crystal, space group, case, functional, remark, result
trigonal ZrNbVN₃, P3̄m1, -, r²SCAN, -, electrical resistivity at 300 K 53 micro-ohm cm
tetragonal In₃Ga₂Al₂P₇, I4̄m2, -, r²SCAN, -, minimum optical phonon frequency ω_min at the Γ point (imaginary modes negative) 51.13 1/cm
hexagonal NbRuAl, P6̄m2, -, HSE, -, formation energy per atom -0.4 eV per atom
tetragonal LuGa₄N₅, I4/m, -, rev-vdW-DF2, doubtful: it includes the strain energy of another functional's geometry, formation energy per atom -0.5 eV per atom
cubic Ni₃SnN, Pm3̄m, +3% (111) biaxial strain, BLYP, -, electronic DOS in a window of about ±0.2 eV centered on the Fermi energy 0.894 states/eV per atom; E(ε) − E(0) 7.953 meV/atom; mean in-plane stress σ_∥ (positive = tensile) 3.511 GPa
rhombohedral RbClF₆, R3̄m, -, optB88-vdW, doubtful, hole effective mass (harmonic mean over directions) 4.419 m_0
tetragonal ZnHfSb, P4/nmm, -, HSE, -, calculated band gap 0.0 eV
tetragonal K₃InBr₄, I4/mmm, -, r²SCAN, -, V/N 36 A^3/atom
Ti3WCo2, P4/mmm, -, MS-B86bl, -, electronic DOS in a window of about ±0.4 eV centered on the Fermi energy 0.908 states/eV per atom
monoclinic Ga₃N₂Sb, Cm, -, r²SCAN, -, average distance between N and its 4 nearest neighbours 2.036 angstrom
orthorhombic ordered Ga₀.₆Al₀.₄As₀.₈Sb₀.₂, Imm2, -, SOGGA11, -, formation energy per atom -0.3 eV per atom
hexagonal Ti₃AuN₂, P6₃/mmc, -, MACE-MPA-0 (machine-learned potential), -, "elastic tensor component C44 51.41 GPa; Poisson's ratio from the Hill-averaged bulk and shear moduli 0.319; speed of sound (longitudinal, polycrystalline) 5.710 km s⁻¹; v_t (polycrystal) 2.947 km s⁻¹; Debye temperature (elastic) 425.7 K"
orthorhombic TaNbGe, Fmmm, -, GGA-PBEsol, -, electron-phonon interaction constant lambda 0.617; mean free path of electrons at 300 K 3.258 nm
cubic NbAl₃, Pm3̄m, -, GGA-PBEsol, -, electron-phonon interaction constant lambda 0.868; mean free path of electrons at 300 K 3.628 nm
rhombohedral HgBe₃S₃Se, R3m, -, PET-MAD-S 1.6+D3(BJ) (machine-learned potential), -, V/N 17 A^3/atom
monoclinic ordered Cs₀.₅K₀.₅BeBr₃, Cm, -0.75% (100) biaxial strain, PBEsol+D3(BJ), -, E(ε) − E(0) 0.548 meV/atom; mean in-plane stress σ_∥ (positive = tensile) -0.412 GPa
Mg2SeTe, R-3m, -, GGA-PBEsol, -, long-wavelength refractive index n_∞ averaged over polarisation directions 2.818
Na2HfBr2I4, C2/m, -, HSE, -, calculated band gap 3.2 eV
cubic K₂LiSb, F4̄3m, -, optB88-vdW, -, CBM effective mass 0.14 m_0
orthorhombic BiNO₂F₆, Cmmm, under 6 GPa pressure, HSE06+D3, -, b 6.441 angstrom; lattice parameter c 5.580 angstrom; crystallographic density D_x 5.070 g cm⁻³; average nearest-neighbor distance 1.720 angstrom; distance from bismuth to the closest atom in its first coordination shell 1.965 angstrom; longest Bi–X distance (X = first-shell neighbor) 1.987 angstrom
LaYCo2, Amm2, -, MACE-MPA-0 (machine-learned potential), -, largest normal-mode wavenumber at the simulation cell's Brillouin-zone center 284.2 1/cm; formation energy referenced to the P63/mmc phases of LaCo and YCo 15.37 meV/atom
Mg2RuGa, Imm2, -, PBEsol+SOC, -, electronic DOS in a window of about ±0.2 eV centered on the Fermi energy 0.261 states/eV per atom; mean Fermi velocity ⟨v_F⟩ 5.065 10⁵ m/s
In4GaP3As2, R3m, -, GFN1-xTB (tight binding), -, isotropic shear modulus μ (Hill approximation) 21.26 GPa; VRH Young's modulus 57.31 GPa; elastic tensor component C11 90.81 GPa; elastic tensor component C12 48.55 GPa; elastic tensor component C13 43.89 GPa; elastic tensor component C33 111.6 GPa
tetragonal ordered Cs₀.₅Rb₀.₅MgBi, P4mm, -, GGA-PBEsol, -, "elastic tensor component C13 10.55 GPa; elastic tensor component C33 23.29 GPa; elastic tensor component C44 7.26 GPa; Poisson's ratio from the Hill-averaged bulk and shear moduli 0.243; speed of sound (longitudinal, polycrystalline) 2.508 km s⁻¹; v_t (polycrystal) 1.460 km s⁻¹"